HgHfF6 (R-3); DFT (r2SCAN) (remark: doubtful: it relaxed to a cell whose proportions differ from the given one's by over 8%); mean electron mass: 0.75 m_e
B7NAs6 (I-4m2); DFT (r2SCAN); mean electron mass: 0.32 m_e
ZnCdAl2I8 (P1); HSE06+D3(BJ); mean electron mass: 0.55 m_e
HI2La (P63/mmc, #194); rVV10+SOC; mean electron mass: 1.51 m_e
ordered MgSn0.5Si0.5As2 (I-4, #82); BEEF-vdW; mean electron mass: 0.09 m_e
Be3Se5Zn2 (R3m, #160); DFT (PBEsol); mean electron mass: 0.37 m_e
Pb4S4SeZn (R3m, #160); DFT (PBEsol); mean electron mass: 0.77 m_e
ordered ScGa0.5Al1.5P3 (P31m, #157); DFT (LDA); mean electron mass: 1.09 m_e
In4AlP5 (I-4); AK13; mean electron mass: 0.18 m_e
Ba2BrGaO3 (P4/nmm, #129); DFT (PBEsol); mean electron mass: 0.35 m_e
Ba4HIN2 (R-3m, #166); vdW-DF3-opt2; mean electron mass: 0.71 m_e
ordered Cs0.5Rb0.5O (C2221, #20); DFT (r2SCAN); mean electron mass: 1.13 m_e
AuKS2 (P4/mbm, #127); DFT (r2SCAN); mean electron mass: 0.68 m_e
ordered Ba0.5Sr0.5Mg2As2 (C2/m, #12); DFT (r2SCAN) (remark: doubtful); mean electron mass: 0.38 m_e
Sn3CdSSe3 (R3m); hybrid DFT (HSE06); mean electron mass: 0.23 m_e
Br5Fr2Na3 (C2/m, #12); DFT (r2SCAN); mean electron mass: 0.34 m_e